MgHfAu4 (C2/m) was studied in DFT (r2SCAN), where its DOS at the Fermi level (SOC included) equals 0.30 per eV per atom.
Within DFT (r2SCAN), the Nb-Mo-Sn compound Nb14MoSn (P4/mmm) is found to have a DOS at the Fermi level (SOC included) of 1.12 per eV per atom.
Within r²SCAN+rVV10, strontium gallium tin nitride (Sr2GaSnN) (P2_1/m) is found to have a DOS at the Fermi level (SOC included) of 0.06 per eV per atom.
Within DFT (r2SCAN), the Hf-V-Cr compound Hf2V3Cr (R-3m) is found to have a DOS at the Fermi level (SOC included) of 1.38 per eV per atom and a cohesive energy per atom with spin-orbit coupling (SOC) of 4.90 eV atom⁻¹.